First-principles data

Formula & System & Method & Theoretical gap between the filled and empty levels at Γ (in a periodic sheet of 94 atoms) [eV] \\
\hline
one N2 molecule on free-standing monolayer h-BN with a ten-atom hole (two fused rings) whose 8 rim atoms each carry one H & penetration transition state, optimized defect has two distinct faces, one denoted upper & HSE06-D3(BJ) on r²SCAN+rVV10 geometries & 4.99 \\